## VSbO5 (space group Pnma)
r²SCAN+U results
density: 3.75 g/cm³
energy above competing phases: 26 meV/atom

## monoclinic Sr2SiS4 (space group P21/m)
DFT-r2SCAN results
density: 3.19 g/cm³
energy above competing phases: -61 meV/atom
cohesive energy: 4.69 eV/atom
expt.: density 3.18 g/cm³ (monoclinic, direct density measurement)

## marcasite-type RuN2
DFT-PBEsol results
density: 8.13 g/cm³
energy above competing phases: 182 meV/atom
states at Fermi level: 0.35 per eV per atom

## monoclinic Ag3Bi8S13 (space group C2/m)
r²SCAN+rVV10 results
density: 6.95 g/cm³
energy above competing phases: 38 meV/atom
cohesive energy: 3.27 eV/atom
states at Fermi level: 0.14 per eV per atom

## BaZrTeO6 (space group P-31c)
DFT-r2SCAN results
density: 5.16 g/cm³
energy above competing phases: 11 meV/atom
cohesive energy: 5.53 eV/atom

## hexagonal Zn4InGaO7 (space group P63/mmc)
DFT-r2SCAN results
density: 6.06 g/cm³
energy above competing phases: 13 meV/atom
cohesive energy: 4.15 eV/atom

## BaCuSb (space group P63/mmc)
r²SCAN+rVV10 results
density: 6.22 g/cm³
energy above competing phases: -22 meV/atom
cohesive energy: 3.89 eV/atom
states at Fermi level: 0.06 per eV per atom

## Ba2Ag3In (space group Cm)
DFT-PBEsol results
density: 7.15 g/cm³
energy above competing phases: 29 meV/atom
states at Fermi level: 0.55 per eV per atom

## triclinic Ca12Fe4Al4Zr7TiSi4O48 (space group P1)
r²SCAN+U results
density: 4.04 g/cm³
energy above competing phases: 2 meV/atom

## Ti2TaC3 (space group C2/c)
DFT-r2SCAN results
density: 8.26 g/cm³
cohesive energy: 7.64 eV/atom
states at Fermi level: 0.26 per eV per atom

## rhombohedral Sr3Nb2O8 (space group R-3m)
DFT-r2SCAN results
density: 4.70 g/cm³
energy above competing phases: 62 meV/atom
cohesive energy: 6.29 eV/atom

## tetragonal Hf2Pd2In (space group P4/mbm)
DFT-r2SCAN results
density: 12.01 g/cm³
energy above competing phases: 10 meV/atom
cohesive energy: 5.34 eV/atom
states at Fermi level: 0.47 per eV per atom

## hexagonal Zr6CoAs2 (space group P-62m)
DFT-PBEsol results
density: 7.44 g/cm³
energy above competing phases: -20 meV/atom
states at Fermi level: 0.89 per eV per atom

## hexagonal LiNbO2 (space group P63/mmc)
DFT-r2SCAN results
density: 5.75 g/cm³
energy above competing phases: -117 meV/atom
cohesive energy: 6.02 eV/atom

## monoclinic Pt5Cu (space group C2/m)
DFT-r2SCAN results
density: 19.49 g/cm³
energy above competing phases: 36 meV/atom
cohesive energy: 5.45 eV/atom
states at Fermi level: 1.33 per eV per atom

## monoclinic KAg2Te2 (space group P21/m)
r²SCAN+rVV10 results
density: 6.09 g/cm³
energy above competing phases: 33 meV/atom
cohesive energy: 2.91 eV/atom
states at Fermi level: 0.13 per eV per atom

## rhombohedral GdBiSe3 (space group R3m)
r²SCAN+rVV10 results
density: 6.92 g/cm³
energy above competing phases: 54 meV/atom
cohesive energy: 4.24 eV/atom

## cubic NiGe2 (space group Fm-3m)
DFT-r2SCAN results
density: 7.38 g/cm³
energy above competing phases: 59 meV/atom
cohesive energy: 4.24 eV/atom
states at Fermi level: 0.34 per eV per atom

## AlB2-type CrB2 (space group P6/mmm), no spin
DFT-r2SCAN results
density: 5.51 g/cm³
cohesive energy: 5.51 eV/atom
states at Fermi level: 0.766 per eV per atom
expt.: CrB2 (P6/mmm): density 5.22 g/cm³ (pycnometry)

## tetragonal Sr2CuN2 (space group I4/mmm)
DFT-r2SCAN results
density: 4.85 g/cm³
energy above competing phases: 42 meV/atom
cohesive energy: 3.98 eV/atom
states at Fermi level: 0.43 per eV per atom

## MoCoP2 (space group P63/mmc)
DFT-PBEsol results
density: 7.03 g/cm³
energy above competing phases: -1 meV/atom
states at Fermi level: 0.46 per eV per atom

## cubic VMnCoGa (space group F-43m), ISPIN = 1
DFT-r2SCAN results
density: 8.44 g/cm³
cohesive energy: 4.05 eV/atom

## AgSb (space group Pmma)
r²SCAN+rVV10 results
density: 8.50 g/cm³
energy above competing phases: 105 meV/atom
cohesive energy: 2.86 eV/atom
states at Fermi level: 0.38 per eV per atom

## BaNbS3 (space group P63/mmc)
r²SCAN+rVV10 results
density: 4.66 g/cm³
energy above competing phases: 3 meV/atom
cohesive energy: 5.41 eV/atom
states at Fermi level: 0.26 per eV per atom

## tetragonal Ba4In2Te2S5 (space group P4/mbm)
DFT-r2SCAN results
density: 5.01 g/cm³
energy above competing phases: -12 meV/atom
cohesive energy: 4.25 eV/atom

## Cu7FeSn4Se4S8 (space group P1)
DFT-r2SCAN results
density: 5.02 g/cm³
energy above competing phases: 65 meV/atom
cohesive energy: 3.65 eV/atom

## Al2Se3 (space group Cc)
DFT-r2SCAN results
density: 3.82 g/cm³
energy above competing phases: -44 meV/atom
cohesive energy: 3.97 eV/atom
expt.: density 3.91 g/cm³ (monoclinic); Al2Se3 (phase not stated): cohesive energy 3.93 eV per atom (heats of formation)

## rhombohedral V3Mn3Si2 (space group R3m)
DFT-r2SCAN results
density: 6.58 g/cm³
energy above competing phases: 45 meV/atom
cohesive energy: 4.52 eV/atom
states at Fermi level: 0.41 per eV per atom

## rhombohedral MgAl2Se4 (space group R-3m)
rev-vdW-DF2 results
density: 3.85 g/cm³
energy above competing phases: 26 meV/atom

## triclinic Ag8Hg7CrSb8Se16 (space group P1)
r²SCAN+rVV10 results
density: 7.15 g/cm³
energy above competing phases: 116 meV/atom
cohesive energy: 2.62 eV/atom

## trigonal RbAg2SbS4 (space group P3221)
r²SCAN+rVV10 results
density: 4.36 g/cm³
energy above competing phases: 7 meV/atom
cohesive energy: 3.25 eV/atom

## monoclinic TiTa4S10 (space group C2/m)
DFT-r2SCAN results
density: 5.93 g/cm³
energy above competing phases: 12 meV/atom
cohesive energy: 5.65 eV/atom
states at Fermi level: 0.43 per eV per atom